Computed values

When WVS2Se2 (space group P-6m2) is calculated with MS-PBEl, the maximum spin magnetic moment on a single atom is 1.042 Bohr magnetons.